Simulation summary

intermetallic Ca₂AgCu₂ (010) (space group C2/c), 8.4 Å film / r2SCAN / density of electronic states g(E) within roughly 0.2 eV on either side of the Fermi level: 0.504 states/eV per atom